Within PBEsol+D3(BJ), MgHg2BeZn2S6 in Cm (remark: doubtful: it includes the strain energy of another functional's geometry) is found to have a mixing enthalpy with respect to Cm MgHg2Zn3S6 and Cm MgHg2Be3S6 of 10.12 meV per atom.